DFT results

LiVO2 [I41/amd]; DFT (r2SCAN); density 4.39 g/cm³; cohesive energy Ec 5.51 eV/atom; electronic density of states at the Fermi level N(EF) 0.31 per eV per atom [expt.: LiVO2 (R-3m): density = 4.4 g/cm³]